We ran HSEsol on a (11-20)-oriented surface of CdHgSeTe (P3m1, #156) (film 6.8 angstroms in thickness) and found that its calculated band gap is 2.0 eV.
We ran PBE+rVV10L on Cs4NaLiSb2Cl12 (I4/mmm, #139) and found that its calculated band gap is 1.1 eV.
When a (100)-oriented surface of HfNbO4 (I-4m2, #119) (film 4.0 angstroms in thickness) is calculated with DFT-PBEsol, the calculated band gap is 0.0 eV.
When CuAu3Ag2Sn2 (Pn-3m) is calculated with r2SCAN+rVV10, the calculated band gap is 0.0 eV.